Simulation summary

Crystal; Space group; Case; Functional; Remark; Result; expt.
P63/mmc C(0001) on I-42d CaGeN2(110); -; -; r²SCAN+rVV10; -; "shortest distance across 3.05 Å; interface dipole -0.0620 eV"; -
orthorhombic V2B3(111) with a tetragonal Sn(110) overlayer, lattice match 2; -; -; r²SCAN+rVV10; -; "work of separation 2.00 J/m²; shortest distance across 2.46 Å; contact potential -0.264 eV"; -
1L-PtSeS/1L-MgAl2Se4; -; -; r²SCAN+rVV10; -; "binding energy 12.9 meV/Å²; spacing 3.38 Å; interface dipole 0.169 eV"; -
tetragonal MoSi2(110)/tetragonal InGaP2(100) [zincblende (110)] stack; -; -; r²SCAN+rVV10 with HSE06 band edges; this method failed a lab check: a barrier's change between two metals on one substrate; "electron barrier 0.896 eV; hole barrier 0.885 eV"; -
monoclinic NdNbO4(010)/orthorhombic Ta3N5(110) heterointerface; -; -; r²SCAN+rVV10 with HSE06 band edges; 4f levels left out; "valence offset (film less substrate) -2.74 eV; conduction offset (film less substrate) 0.210 eV"; -
Cmcm Ta3N5(001) on C2/c Nb2O5(100); -; -; r²SCAN+rVV10; -; "work of separation 1.32 J/m²; shortest distance across 1.92 Å; interface dipole 0.181 eV"; -
Nb5Se4; I4/m; -; r2SCAN; -; magnetic moment 0.00 μB/atom; -
hexagonal NdGa2(0001)/tetragonal ThSiO4(100) stack; -; -; r²SCAN+rVV10 with HSE06 band edges; "this method failed a lab check: a barrier's change between two metals on one substrate; 4f levels left out"; "electron barrier 1.20 eV; hole barrier 5.60 eV"; -
InS; Pnnm; -; HSE06; -; theoretical band gap 2.20 eV; band gap = 1.9 eV (orthorhombic)
K0.5Ag0.5SbO3/KNbO3 heterojunction on AgNbO3(001); -; -; a dielectric-dependent hybrid + spin-orbit coupling; this method failed a lab check: barrier for electrons; electron barrier from the first layer into the second 1.39 eV; -
antifluorite-type Li2O(111) with a Rh(111) overlayer; -; -; r²SCAN+rVV10 with HSE06 band edges; -; electron barrier 5.02 eV; -
orthorhombic Hf3AlN(001)/orthorhombic Ta3N5(001) stack; -; -; r²SCAN+rVV10 with HSE06 band edges; this method failed a lab check: a barrier's change between two metals on one substrate; "electron barrier -0.0399 eV; hole barrier 2.28 eV"; -
trigonal Ni2In3(0001) with a cubic Au(111) overlayer; -; -; r²SCAN+rVV10; -; "work of separation 2.11 J/m²; shortest distance across 2.62 Å; contact potential 0.802 eV"; -
Cd8LiNi4 (001); I4/mmm; NM calculation; r2SCAN; -; work function 3.79 eV; -
Fm-3m RbH(100) on P63mc InN(11-20); -; -; r²SCAN+rVV10; -; "work of separation 1.14 J/m²; shortest distance across 2.04 Å; interface dipole -4.57 eV"; -
PbTiO3/Sr0.5Pb0.5TiO3 heterojunction on SrTiO3(001); -; -; a dielectric-dependent hybrid + spin-orbit coupling; this method failed a lab check: barrier for electrons; electron barrier from the first layer into the second 0.0739 eV; -
monoclinic Pt6Si5(001) with an orthorhombic BaAg2(121) overlayer, lattice match 2; -; -; r²SCAN+rVV10; -; "work of separation 2.10 J/m²; shortest distance across 2.70 Å; contact potential -2.50 eV"; -
cubic BaO(100)/rhombohedral Ba3P2O8(01-15) heterointerface; -; -; r²SCAN+rVV10 with HSE06 band edges; -; "valence offset (film less substrate) 2.17 eV; conduction offset (film less substrate) -1.67 eV"; -
P63/m Si3N4(0001) on F-43m GaP(111)B; -; -; r²SCAN+rVV10; -; "work of separation 2.41 J/m²; shortest distance across 2.02 Å; interface dipole 0.612 eV"; -
cubic BAs(110) with a cubic LiF(100) overlayer; -; -; r²SCAN+rVV10; -; "work of separation 0.225 J/m²; shortest distance across 2.99 Å; interface dipole -0.308 eV"; -
tetragonal Ca4P2O(001)/SiO2(001) [P41212] heterointerface; -; -; r²SCAN+rVV10 with HSE06 band edges; -; "valence offset (film less substrate) 4.62 eV; conduction offset (film less substrate) -0.905 eV"; -
cubic InP(100) with a tetragonal K2HgO2(001) overlayer; -; -; r²SCAN+rVV10; -; "work of separation 0.534 J/m²; shortest distance across 2.07 Å; interface dipole -2.33 eV"; -
tetragonal Mo3B2(110) with a cubic Al(111) overlayer, lattice match 3; -; -; r²SCAN+rVV10; -; "work of separation 4.09 J/m²; shortest distance across 2.60 Å; contact potential -0.916 eV"; -
F-43m YNiSb(100) on Fm-3m ScN(100); -; -; r²SCAN+rVV10 with HSE06 band edges; -; "valence offset (film less substrate) 0.651 eV; conduction offset (film less substrate) 0.128 eV"; -
cubic AlPt3; -; -; r2SCAN; -; magnetic moment 0.00 μB/atom; -
orthorhombic perovskite-type CaTiO3(001) with an Au(001) overlayer; -; -; r²SCAN+rVV10; this method failed a lab check: a work of adhesion's change between two substrates; "work of separation 0.790 J/m²; work of adhesion (at most twice the metal's surface energy) 0.786 J/m²; contact angle 116 degrees"; -
P6/mmm BaAg5(11-21) on Fm-3m Cu(110), fit 4; -; -; r²SCAN+rVV10; -; "work of separation 2.10 J/m²; shortest distance across 2.46 Å; contact potential -1.22 eV"; -
tetragonal InGaP2(100) [zincblende (110)]/tetragonal CuGaSe2(110) heterointerface; -; -; r²SCAN+rVV10 with HSE06 band edges; -; "valence offset (film less substrate) -0.0477 eV; conduction offset (film less substrate) 0.369 eV"; -
orthorhombic Al4CO4(110)/rhombohedral GaGeTe(0001) heterointerface; -; -; r²SCAN+rVV10 with HSE06 band edges; -; "valence offset (film less substrate) -2.42 eV; conduction offset (film less substrate) 1.98 eV"; -
BL IrNiTe4; -; -; r²SCAN+rVV10; -; "normal stiffness 101 GPa/nm; shear stiffness 27.1 GPa/nm; gap between the layers' outermost nuclei 2.60 Å"; -
cubic Th3P4(110) with a hexagonal ZrB2(10-11) overlayer; -; -; r²SCAN+rVV10; -; "shortest distance across 1.91 Å; interface dipole -0.131 eV"; -
cubic Ge(110) with an orthorhombic KNbO3(010) overlayer; -; -; r²SCAN+rVV10; -; "work of separation 0.995 J/m²; shortest distance across 1.90 Å; interface dipole -0.797 eV"; -